Relaxed structures from a DFT study of these cases, among others:
- the reaction HF(g) → HF(surface, split or whole) on amorphous HfO2 with 6.7 OH per nm², after adsorbing 0.8 HF per nm²
- the removal of one surface atom as H2O(g) on amorphous HfO2 with 6.7 OH per nm², after adsorbing 0.8 HF per nm²
- the reaction HF(g) → HF(surface, split or whole) on amorphous HfO2 with 6.7 OH per nm², after adsorbing 1.7 HF per nm²
- the removal of one surface atom as H2O(g) on amorphous HfO2 with 6.7 OH per nm², after adsorbing 1.7 HF per nm²
- the reaction HF(g) → HF(surface, split or whole) on amorphous HfO2 with 6.7 OH per nm², after adsorbing 3.3 HF per nm²
- the removal of one surface atom as HfF4(g) on amorphous HfO2 with 6.7 OH per nm², after adsorbing 3.3 HF per nm²
- the removal of one surface atom as H2O(g) on amorphous HfO2 with 6.7 OH per nm², after adsorbing 3.3 HF per nm²
- the reaction HF(g) → HF(surface, split or whole) on amorphous HfO2 with 6.7 OH per nm², after adsorbing 5.0 HF per nm²

They can include metastable forms and reference structures, such as a clean host or a free molecule. Learned potentials proposed many of the starting structures, and made any amorphous part.

The surface at one coverage (FH15Hf28O63), relaxed in r2SCAN+rVV10 with the first 49 atoms held:
107
Lattice="11.0452 0 0 -0.3012 10.8186 0 0 0 32" pbc="T T F"
H 3.936 6.808 2
O 4.147 7.473 2.655
H 0.503 1.544 3.021
H 2.618 3.776 3.005
O 1.034 0.885 3.479
O 1.971 3.436 3.627
H 6.892 8.544 3.691
O 1.544 9.102 3.87
O 9.528 8.735 4.066
Hf 3.057 7.979 4.209
H 4.377 10.627 4.22
O 2.018 6.307 4.3
O 4.565 9.685 4.311
O 6.901 8.257 4.61
Hf -0.088 9.996 4.559
O 10.165 4.413 4.75
Hf 2.333 1.742 4.914
O 4.261 1.958 4.916
Hf 1.026 4.792 4.981
H 6.879 6.044 4.958
O 9.872 0.572 5.287
O 6.962 5.309 5.578
O 7.571 2.533 5.751
Hf 8.725 8.243 5.782
O 1.72 0.124 5.932
Hf 5.617 9.168 6.042
O 1.548 3.061 6.13
Hf 8.717 4.309 6.109
O 3.958 7.954 6.117
Hf 5.618 2.347 6.356
O 9.403 6.454 6.389
O 10.53 9.066 6.431
O 5.564 0.263 6.567
Hf 8.797 1.012 6.78
O 7.66 9.826 6.836
O 0.983 5.385 6.872
O 5.046 4.194 6.951
O 6.887 7.56 6.973
O 9.74 2.813 7.215
Hf 6.206 5.764 7.69
O 1.466 8.172 7.661
Hf 0.733 10.249 7.7
Hf -0.152 6.857 7.828
Hf 0.517 3.438 7.92
O 7.726 4.499 7.956
O 4.279 2.079 8.061
O 6.846 1.814 8.203
Hf 3.387 7.977 8.179
O 5.192 9.052 8.168
O 9.964 0.184 8.265
O 0.999 1.497 8.359
O 4.176 6.138 8.359
Hf 5.149 0.308 8.649
O 10.286 5.045 8.608
O 2.782 10.191 8.572
Hf 7.382 8.698 8.748
Hf 4.036 3.945 8.806
O 9.412 8.11 8.816
O 2.056 4.087 9.154
O 6.781 6.885 9.451
O 6.7 10.467 9.489
Hf 7.435 3.168 9.596
O 5.789 4.368 9.611
O 0.438 9.912 9.734
O 0.415 6.855 9.927
Hf 10.759 1.067 9.998
O -0.052 3.151 10.203
O 8.831 1.772 10.309
O 3.013 8.099 10.253
O 4.465 0.085 10.558
O 3.831 2.748 10.607
Hf 10.274 5.148 10.597
O 8.297 4.736 10.844
Hf 10.153 8.623 10.757
Hf 2.252 10.092 10.759
O 7.895 8.741 10.884
O 6.472 1.918 10.998
H 5.593 5.191 11.019
O 1.533 1.209 11.084
Hf 1.893 3.321 11.076
Hf 7.829 0.197 11.155
O 3.221 5.159 11.317
Hf 7.503 6.668 11.348
Hf 1.935 6.82 11.387
O 9.565 10.53 11.387
O 9.532 6.849 11.628
Hf 4.718 1.571 11.948
O 0.79 4.987 11.854
O 5.771 5.647 11.895
O 0.982 8.627 11.869
O 6.43 0.133 12.724
O 3.079 10.805 12.706
O 2.947 3.006 12.96
H 6.36 3.39 13.075
Hf 4.157 4.939 13.106
H 5.876 10.113 13.125
O 5.424 3.199 13.195
O 3.019 6.813 13.191
O 7.192 7.353 13.298
H 2.694 0.164 13.356
H 7.942 7.763 13.734
H 2.571 2.934 13.845
H 2.864 7.32 13.99
H 6.285 6.598 14.088
O 5.561 5.933 14.449
F 3.333 4.692 14.89
H 5.303 6.081 15.36

The surface at one coverage (FH15Hf28O63), relaxed in r2SCAN+rVV10 with the first 49 atoms held:
107
Lattice="11.0452 0 0 -0.3012 10.8186 0 0 0 32" pbc="T T F"
H 3.936 6.808 2
O 4.147 7.473 2.655
H 0.503 1.544 3.021
H 2.618 3.776 3.005
O 1.034 0.885 3.479
O 1.971 3.436 3.627
H 6.892 8.544 3.691
O 1.544 9.102 3.87
O 9.528 8.735 4.066
Hf 3.057 7.979 4.209
H 4.377 10.627 4.22
O 2.018 6.307 4.3
O 4.565 9.685 4.311
O 6.901 8.257 4.61
Hf -0.088 9.996 4.559
O 10.165 4.413 4.75
Hf 2.333 1.742 4.914
O 4.261 1.958 4.916
Hf 1.026 4.792 4.981
H 6.879 6.044 4.958
O 9.872 0.572 5.287
O 6.962 5.309 5.578
O 7.571 2.533 5.751
Hf 8.725 8.243 5.782
O 1.72 0.124 5.932
Hf 5.617 9.168 6.042
O 1.548 3.061 6.13
Hf 8.717 4.309 6.109
O 3.958 7.954 6.117
Hf 5.618 2.347 6.356
O 9.403 6.454 6.389
O 10.53 9.066 6.431
O 5.564 0.263 6.567
Hf 8.797 1.012 6.78
O 7.66 9.826 6.836
O 0.983 5.385 6.872
O 5.046 4.194 6.951
O 6.887 7.56 6.973
O 9.74 2.813 7.215
Hf 6.206 5.764 7.69
O 1.466 8.172 7.661
Hf 0.733 10.249 7.7
Hf -0.152 6.857 7.828
Hf 0.517 3.438 7.92
O 7.726 4.499 7.956
O 4.279 2.079 8.061
O 6.846 1.814 8.203
Hf 3.387 7.977 8.179
O 5.192 9.052 8.168
O 9.943 0.185 8.251
O 0.975 1.485 8.334
O 4.211 6.12 8.393
O 2.745 10.119 8.549
O 10.308 5.034 8.596
Hf 5.272 0.327 8.687
Hf 4.044 3.938 8.807
O 9.406 8.118 8.823
Hf 7.4 8.733 8.77
O 2.105 3.987 9.166
O 6.879 6.84 9.359
Hf 7.44 3.115 9.615
O 6.722 10.444 9.601
O 0.38 9.895 9.709
O 5.769 4.431 9.878
O 0.408 6.834 9.935
Hf 10.741 1.055 9.976
O 8.83 1.801 10.236
O -0.017 3.139 10.223
O 3.035 8.052 10.292
O 4.337 0.136 10.473
Hf 10.317 5.119 10.586
O 8.355 4.694 10.702
Hf 2.187 10.04 10.691
O 3.958 2.93 10.754
Hf 10.101 8.6 10.781
O 6.359 1.871 10.878
O 1.587 1.202 11.004
H 4.828 7.19 11.044
O 7.876 8.614 10.968
Hf 1.908 3.288 11.161
Hf 7.508 6.577 11.221
O 3.228 5.254 11.267
O 9.534 10.52 11.333
Hf 7.838 0.355 11.368
Hf 1.872 6.826 11.469
O 9.527 6.78 11.646
O 5.424 6.724 11.652
O 0.903 8.647 11.831
Hf 4.984 4.628 11.886
O 0.832 4.954 11.876
Hf 4.596 1.377 12.018
O 5.813 10.74 12.602
H 5.422 9.862 12.658
O 2.987 10.593 12.667
O 6.866 5.284 12.805
F 8.136 1.573 12.928
O 2.864 2.572 12.972
H 7.508 4.601 13.025
O 5.531 2.928 13.136
H 6.474 2.687 13.193
H 2.584 0.03 13.273
O 2.594 7.038 13.372
H 3.075 3.15 13.714
H 3.503 6.031 13.784
O 4.127 5.181 13.852
H 2.383 7.81 13.899
H 4.801 5.317 14.523

The surface at one coverage (F2H16Hf28O63), relaxed in r2SCAN+rVV10 with the first 49 atoms held:
109
Lattice="11.0452 0 0 -0.3012 10.8186 0 0 0 32" pbc="T T F"
H 3.936 6.808 2
O 4.147 7.473 2.655
H 0.503 1.544 3.021
H 2.618 3.776 3.005
O 1.034 0.885 3.479
O 1.971 3.436 3.627
H 6.892 8.544 3.691
O 1.544 9.102 3.87
O 9.528 8.735 4.066
Hf 3.057 7.979 4.209
H 4.377 10.627 4.22
O 2.018 6.307 4.3
O 4.565 9.685 4.311
O 6.901 8.257 4.61
Hf -0.088 9.996 4.559
O 10.165 4.413 4.75
Hf 2.333 1.742 4.914
O 4.261 1.958 4.916
Hf 1.026 4.792 4.981
H 6.879 6.044 4.958
O 9.872 0.572 5.287
O 6.962 5.309 5.578
O 7.571 2.533 5.751
Hf 8.725 8.243 5.782
O 1.72 0.124 5.932
Hf 5.617 9.168 6.042
O 1.548 3.061 6.13
Hf 8.717 4.309 6.109
O 3.958 7.954 6.117
Hf 5.618 2.347 6.356
O 9.403 6.454 6.389
O 10.53 9.066 6.431
O 5.564 0.263 6.567
Hf 8.797 1.012 6.78
O 7.66 9.826 6.836
O 0.983 5.385 6.872
O 5.046 4.194 6.951
O 6.887 7.56 6.973
O 9.74 2.813 7.215
Hf 6.206 5.764 7.69
O 1.466 8.172 7.661
Hf 0.733 10.249 7.7
Hf -0.152 6.857 7.828
Hf 0.517 3.438 7.92
O 7.726 4.499 7.956
O 4.279 2.079 8.061
O 6.846 1.814 8.203
Hf 3.387 7.977 8.179
O 5.192 9.052 8.168
O 9.962 0.179 8.251
O 0.985 1.503 8.362
O 4.155 6.152 8.371
O 2.751 10.185 8.531
Hf 5.251 0.342 8.64
O 10.316 5.051 8.632
Hf 4.04 3.944 8.817
O 9.371 8.1 8.763
Hf 7.335 8.745 8.766
O 2.058 4.126 9.245
O 6.781 6.871 9.414
Hf 7.389 3.184 9.618
O 5.786 4.414 9.593
O 6.681 10.477 9.597
O 0.401 9.857 9.73
Hf 10.706 1.058 9.986
O 0.383 6.893 9.991
O 8.801 1.783 10.266
O -0.043 3.133 10.26
O 2.913 8.136 10.26
O 4.373 0.182 10.459
O 3.841 2.829 10.614
Hf 10.318 5.118 10.614
Hf 2.25 10.131 10.628
Hf 10.001 8.578 10.681
O 8.338 4.692 10.761
O 7.907 8.663 10.867
O 1.527 1.181 11.035
O 6.404 1.999 11.072
Hf 1.936 3.216 11.16
Hf 7.843 0.324 11.35
Hf 7.441 6.583 11.251
O 9.549 10.505 11.343
Hf 1.992 6.762 11.431
O 9.446 6.801 11.639
O 3.49 5.481 11.661
O 0.914 4.983 11.843
Hf 4.629 1.484 11.953
O 0.816 8.616 11.976
H 5.709 8.512 12.211
O 5.843 7.546 12.269
O 5.774 10.507 12.428
H 6.69 4.328 12.494
O 6.49 5.261 12.626
O 2.937 10.648 12.634
H 0.753 8.879 12.899
O 2.942 2.552 12.956
H 2.555 0.291 13.137
F 8.104 1.211 13.153
Hf 4.637 6.089 13.216
O 2.892 7.362 13.219
H 5.938 10.47 13.377
H 3.26 3.228 13.589
H 2.931 8.233 13.629
H 6.639 2.006 13.747
O 5.662 2.126 13.799
H 5.369 3.017 14.149
O 4.409 4.358 14.339
F 4.876 6.976 14.942
H 4.376 4.557 15.28

The surface at one coverage (F4H18Hf28O63), relaxed in r2SCAN+rVV10 with the first 49 atoms held:
113
Lattice="11.0452 0 0 -0.3012 10.8186 0 0 0 32" pbc="T T F"
H 3.936 6.808 2
O 4.147 7.473 2.655
H 0.503 1.544 3.021
H 2.618 3.776 3.005
O 1.034 0.885 3.479
O 1.971 3.436 3.627
H 6.892 8.544 3.691
O 1.544 9.102 3.87
O 9.528 8.735 4.066
Hf 3.057 7.979 4.209
H 4.377 10.627 4.22
O 2.018 6.307 4.3
O 4.565 9.685 4.311
O 6.901 8.257 4.61
Hf -0.088 9.996 4.559
O 10.165 4.413 4.75
Hf 2.333 1.742 4.914
O 4.261 1.958 4.916
Hf 1.026 4.792 4.981
H 6.879 6.044 4.958
O 9.872 0.572 5.287
O 6.962 5.309 5.578
O 7.571 2.533 5.751
Hf 8.725 8.243 5.782
O 1.72 0.124 5.932
Hf 5.617 9.168 6.042
O 1.548 3.061 6.13
Hf 8.717 4.309 6.109
O 3.958 7.954 6.117
Hf 5.618 2.347 6.356
O 9.403 6.454 6.389
O 10.53 9.066 6.431
O 5.564 0.263 6.567
Hf 8.797 1.012 6.78
O 7.66 9.826 6.836
O 0.983 5.385 6.872
O 5.046 4.194 6.951
O 6.887 7.56 6.973
O 9.74 2.813 7.215
Hf 6.206 5.764 7.69
O 1.466 8.172 7.661
Hf 0.733 10.249 7.7
Hf -0.152 6.857 7.828
Hf 0.517 3.438 7.92
O 7.726 4.499 7.956
O 4.279 2.079 8.061
O 6.846 1.814 8.203
Hf 3.387 7.977 8.179
O 5.192 9.052 8.168
O 9.97 0.185 8.235
O 0.997 1.51 8.355
O 4.175 6.133 8.428
O 2.769 10.196 8.52
Hf 5.214 0.301 8.64
O 10.33 5.044 8.644
Hf 4.037 3.905 8.8
O 9.384 8.107 8.794
Hf 7.367 8.691 8.778
O 2.086 4.06 9.223
O 6.765 6.863 9.454
O 6.713 10.459 9.544
Hf 7.458 3.176 9.59
O 5.774 4.317 9.608
O 0.409 9.902 9.705
O 0.374 6.906 9.944
Hf 10.73 1.058 9.964
O 2.942 8.171 10.214
O 8.831 1.769 10.252
O -0.05 3.14 10.253
O 4.411 0.133 10.484
Hf 10.331 5.127 10.644
H 4.195 6.117 10.579
O 8.33 4.78 10.689
Hf 10.115 8.607 10.743
Hf 2.223 10.125 10.71
O 3.839 2.88 10.857
O 7.941 8.704 10.919
O 6.492 1.946 11.032
O 1.509 1.18 11.05
Hf 7.889 0.213 11.239
Hf 1.875 3.19 11.153
H 5.732 4.684 11.297
Hf 7.506 6.618 11.346
O 3.682 5.853 11.362
Hf 1.873 6.968 11.43
O 9.594 10.534 11.355
O 9.53 6.815 11.675
O 1.051 5.073 11.752
F 5.449 7.848 11.803
O 0.922 8.705 11.874
Hf 4.819 1.451 11.957
O 6.099 5.172 12.067
H 5.613 9.778 12.519
O 5.986 10.671 12.545
O 3.042 10.78 12.639
O 9.843 4.076 12.889
H 8.883 2.278 12.998
O 8.367 1.466 13.144
F 2.242 3.056 13.139
Hf 4.869 6.45 13.159
H 10.687 4.25 13.334
H 9.202 4.679 13.293
O 2.85 7.143 13.3
H 2.718 0.12 13.353
O 7.063 6.782 13.444
H 7.546 1.733 13.583
F 5.284 2.323 13.719
H 3.276 4.231 13.838
H 4.733 3.797 14.018
H 7.265 7.537 14.004
H 2.648 7.754 14.014
O 4.156 4.602 14.076
F 4.933 7.41 14.852

The surface at one coverage (F6H20Hf28O63), relaxed in r2SCAN+rVV10 with the first 49 atoms held:
117
Lattice="11.0452 0 0 -0.3012 10.8186 0 0 0 32" pbc="T T F"
H 3.936 6.808 2
O 4.147 7.473 2.655
H 0.503 1.544 3.021
H 2.618 3.776 3.005
O 1.034 0.885 3.479
O 1.971 3.436 3.627
H 6.892 8.544 3.691
O 1.544 9.102 3.87
O 9.528 8.735 4.066
Hf 3.057 7.979 4.209
H 4.377 10.627 4.22
O 2.018 6.307 4.3
O 4.565 9.685 4.311
O 6.901 8.257 4.61
Hf -0.088 9.996 4.559
O 10.165 4.413 4.75
Hf 2.333 1.742 4.914
O 4.261 1.958 4.916
Hf 1.026 4.792 4.981
H 6.879 6.044 4.958
O 9.872 0.572 5.287
O 6.962 5.309 5.578
O 7.571 2.533 5.751
Hf 8.725 8.243 5.782
O 1.72 0.124 5.932
Hf 5.617 9.168 6.042
O 1.548 3.061 6.13
Hf 8.717 4.309 6.109
O 3.958 7.954 6.117
Hf 5.618 2.347 6.356
O 9.403 6.454 6.389
O 10.53 9.066 6.431
O 5.564 0.263 6.567
Hf 8.797 1.012 6.78
O 7.66 9.826 6.836
O 0.983 5.385 6.872
O 5.046 4.194 6.951
O 6.887 7.56 6.973
O 9.74 2.813 7.215
Hf 6.206 5.764 7.69
O 1.466 8.172 7.661
Hf 0.733 10.249 7.7
Hf -0.152 6.857 7.828
Hf 0.517 3.438 7.92
O 7.726 4.499 7.956
O 4.279 2.079 8.061
O 6.846 1.814 8.203
Hf 3.387 7.977 8.179
O 5.192 9.052 8.168
O 9.99 0.168 8.208
O 1.02 1.496 8.329
O 4.201 6.12 8.451
O 2.794 10.171 8.514
Hf 5.244 0.286 8.657
O 10.319 5.046 8.658
Hf 3.994 3.886 8.796
O 9.39 8.124 8.759
Hf 7.369 8.716 8.802
O 2.091 4.073 9.172
O 6.812 6.845 9.453
Hf 7.552 3.1 9.597
O 6.702 10.457 9.636
O 5.781 4.336 9.71
O 0.436 9.892 9.687
Hf 10.745 1.03 9.932
O 0.401 6.912 9.908
O -0.03 3.109 10.143
O 8.845 1.711 10.189
O 2.985 8.179 10.228
O 4.376 0.232 10.462
H 5.683 4.635 10.644
O 8.296 4.74 10.711
Hf 10.323 5.086 10.669
H 4.229 6.29 10.66
Hf 10.136 8.595 10.693
Hf 2.24 10.137 10.701
O 3.812 2.943 10.84
O 7.986 8.682 10.903
O 1.509 1.157 11.024
O 6.512 2.017 11.053
Hf 1.844 3.159 11.132
Hf 7.55 6.624 11.346
O 9.646 10.514 11.329
Hf 7.936 0.231 11.405
O 3.726 5.934 11.41
Hf 1.856 6.969 11.396
O 9.574 6.797 11.591
O 1.094 5.066 11.668
F 5.69 7.62 11.825
O 0.927 8.709 11.856
Hf 4.838 1.49 11.973
O 6.168 5.281 12.305
O 9.943 3.845 12.642
O 3.043 10.816 12.626
O 5.904 10.776 12.601
H 9.376 3.033 12.69
H 6.523 4.501 12.75
F 8.534 1.582 12.849
H 5.537 9.945 12.945
F 1.929 2.998 13.124
H 10.705 3.699 13.216
Hf 4.666 6.569 13.294
H 2.738 0.159 13.355
O 2.624 7.119 13.378
O 7.78 7.186 13.544
H 9.179 10.248 13.528
O 8.275 9.902 13.571
F 4.889 2.511 13.69
H 2.837 4.413 13.746
H 7.964 8.13 13.715
H 2.412 7.918 13.869
O 3.704 4.748 14.049
H 4.251 3.925 14.083
F 4.819 8.375 14.057
H 7.791 10.521 14.136
H 7.188 6.836 14.245
F 5.823 6.06 14.815

The surface at one coverage (F8H22Hf28O63), relaxed in r2SCAN+rVV10 with the first 49 atoms held:
121
Lattice="11.0452 0 0 -0.3012 10.8186 0 0 0 32" pbc="T T F"
H 3.936 6.808 2
O 4.147 7.473 2.655
H 0.503 1.544 3.021
H 2.618 3.776 3.005
O 1.034 0.885 3.479
O 1.971 3.436 3.627
H 6.892 8.544 3.691
O 1.544 9.102 3.87
O 9.528 8.735 4.066
Hf 3.057 7.979 4.209
H 4.377 10.627 4.22
O 2.018 6.307 4.3
O 4.565 9.685 4.311
O 6.901 8.257 4.61
Hf -0.088 9.996 4.559
O 10.165 4.413 4.75
Hf 2.333 1.742 4.914
O 4.261 1.958 4.916
Hf 1.026 4.792 4.981
H 6.879 6.044 4.958
O 9.872 0.572 5.287
O 6.962 5.309 5.578
O 7.571 2.533 5.751
Hf 8.725 8.243 5.782
O 1.72 0.124 5.932
Hf 5.617 9.168 6.042
O 1.548 3.061 6.13
Hf 8.717 4.309 6.109
O 3.958 7.954 6.117
Hf 5.618 2.347 6.356
O 9.403 6.454 6.389
O 10.53 9.066 6.431
O 5.564 0.263 6.567
Hf 8.797 1.012 6.78
O 7.66 9.826 6.836
O 0.983 5.385 6.872
O 5.046 4.194 6.951
O 6.887 7.56 6.973
O 9.74 2.813 7.215
Hf 6.206 5.764 7.69
O 1.466 8.172 7.661
Hf 0.733 10.249 7.7
Hf -0.152 6.857 7.828
Hf 0.517 3.438 7.92
O 7.726 4.499 7.956
O 4.279 2.079 8.061
O 6.846 1.814 8.203
Hf 3.387 7.977 8.179
O 5.192 9.052 8.168
O 9.994 0.173 8.21
O 1.044 1.457 8.385
O 4.189 6.091 8.362
O 2.822 10.119 8.508
Hf 5.271 0.331 8.669
Hf 4.01 3.995 8.73
O 10.366 5.033 8.661
O 9.394 8.093 8.794
Hf 7.384 8.682 8.777
O 2.123 3.831 9.167
O 6.748 6.84 9.431
O 6.723 10.453 9.535
Hf 7.384 3.067 9.684
O 0.449 9.862 9.716
Hf 10.733 1.045 9.932
O 5.565 4.111 9.992
O 0.405 6.916 9.99
O 8.835 1.763 10.174
O 0.014 3.091 10.229
O 3.032 8.069 10.217
O 4.291 0.395 10.446
O 8.189 4.72 10.592
Hf 2.344 10.002 10.551
Hf 10.175 5.052 10.677
Hf 10.069 8.554 10.832
O 7.906 8.707 10.858
O 6.461 1.764 11.063
O 3.219 5.085 11.091
O 1.541 1.069 11.221
Hf 7.921 0.195 11.278
Hf 1.841 3.387 11.27
O 9.626 10.547 11.281
Hf 7.388 6.609 11.377
Hf 1.992 6.718 11.372
O 9.409 6.728 11.548
O 3.731 2.729 11.725
F 5.274 6.46 11.652
O 0.838 5.088 11.816
O 1.006 8.651 11.873
Hf 4.934 4.402 12.063
H 1.347 0.835 12.172
Hf 4.865 1.077 12.302
F 3.27 10.073 12.409
H 9.142 3.078 12.627
O 9.723 3.863 12.621
O 6.085 10.439 12.616
F 6.844 4.975 12.66
H 1.021 8.998 12.785
F 8.434 1.433 12.911
H 6.006 9.532 12.94
F 1.181 2.876 13.126
H 10.547 3.586 13.061
F 7.226 7.585 13.125
F 2.544 7.005 13.238
O 9.683 8.661 13.157
O 5.634 2.828 13.312
H 8.846 8.194 13.356
H 6.577 2.874 13.506
H 9.658 9.503 13.656
O 1.04 10.759 13.661
H 3.483 5.845 13.848
O 4.049 5.04 13.87
H 2.193 0.2 14.052
H 9.295 0.755 14.071
F 3.919 1.001 14.089
H 0.615 0.227 14.242
H 3.625 4.315 14.493
O 9.873 0.191 14.64
H 2.155 3.094 14.63
H 3.476 2.418 14.959
O 2.951 3.215 15.178
H 9.466 0.159 15.509
